Calculated properties

RPBE gives near-interface oxygen vacancy in a-SiO2/a-InGaZnO4, structural model 2 (1.8 Å into the amorphous SiO2 from interface 1, total charge 0, reaction: Si-Si + HCl → Si-Cl + H-Si) (remark: one path at one site in one model; may include a change elsewhere in the stack; not checked against measurements) a relative energy of the initial state (zero: separated neutral site and HCl gas molecule) of 1.87 eV, an energy of the transition state with respect to the neutral site plus free HCl of 2.33 eV and an energy of the reaction-path end point relative to the neutral site and HCl at infinite separation of -0.60 eV.